Computed values

1. ZrO2 in Pca21, C on O's site, on the 4a site with 3 Zr + 1 O neighbours at a mean 2.23 Å: DD-RSH-CAM (0/2−) transition level above the valence band 3.86 eV, (0/2−) transition level below the conduction band 2.60 eV
2. Ge, substitutional N (N_Ge), most favourable atomic arrangement for each defect charge: r2SCAN (remark: one charge would lose its carrier to a band) (1+/0) donor level above the valence band -0.02 eV, pressure coefficient of the (+1/0) transition level relative to the valence band maximum 11 meV/GPa, d(EC − ET)/dp, +1/0 level 35 meV/GPa
3. alpha-quartz SiO2 in P3221, Os on Si's site, net spin 3 μB at charge -1 and 2 μB at charge -2, in a metastable form at charge -2: DD-r2SCAN (1−/2−) double acceptor level above the valence band 9.27 eV, (1−/2−) double acceptor level below the conduction band 1.31 eV
4. bixbyite Y₂O₃, Si-vacancy pair (Si_Y–v_O), most favourable atomic arrangement for each defect charge: DD-r2SCAN (remark: not checked against measurements) (3+/2+) triple donor level above the valence band 3.97 eV, pressure coefficient of the (+3/+2) transition level relative to the valence band maximum -22 meV/GPa, d(EC − ET)/dp, +3/+2 level 51 meV/GPa
5. monoclinic HfO₂ in P2₁/c, no. 14, S replacing O (S_O), O site type: 3 × Hf at mean 2.08 Å, spin polarization 0 μB at q = +6 and 1 μB at q = +5, metastable minimum used for q = +5: DD-r2SCAN (remark: it has rearranged away from the named sites; the same atoms are lower as another defect; one charge is never the lowest (negative U); an unsure charge correction) (6+/5+) transition level above the valence band 3.28 eV, (6+/5+) transition level below the conduction band 3.30 eV
6. diamond cubic Si in Fd-3m, interstitial Ti: DD-RSH-CAM (remark: a lower state may be missing; a less sure level; less sure for a partly filled d or f shell; a charge may not be stable; this method missed its lab check) (2+/1+) double donor level above the valence band 0.16 eV, (2+/1+) double donor level below the conduction band 0.93 eV; vs lab value: Si (Fd-3m): defect level above the valence band 0.25 eV (for Ti, double donor, H180 level, usually assigned to interstitial Ti), defect level above the valence band 0.28 eV (for Ti, double donor, interstitial)
7. β-Si₃N₄, Ge replacing N (Ge_N), N site type: 3 × Si at mean 1.73 Å, spin polarization 0 μB at q = +3 and 1 μB at q = +2, metastable minimum used for q = +3: HISS (remark: one charge is never the lowest (negative U); this method missed its lab check) (3+/2+) triple donor level above the valence band 0.53 eV, (3+/2+) triple donor level below the conduction band 6.09 eV
8. tetragonal rutile SnO₂, Cl interstitial (Clᵢ): r2SCAN with HSE06 band edges (remark: a lower state may be missing; an unsure finite-size correction; the host's gap may be too narrow) (3+/1+) transition level above the valence band 0.82 eV, (3+/1+) transition level below the conduction band 2.04 eV